Computed values

Calculations on the (101) surface of ThNiSn [Pnma] with RPBE yield a RPBE dissociative adsorption energy of CH$_{4}$ (adjacent fragments) of -0.02 eV. Calculations on a (11$\bar{2}$1) slab of Sc$_{3}$RuPt$_{2}$Sn$_{3}$ [P$\bar{6}$2m] with RPBE yield a RPBE dissociative adsorption energy of CH$_{4}$ (adjacent fragments) of 0.15 eV.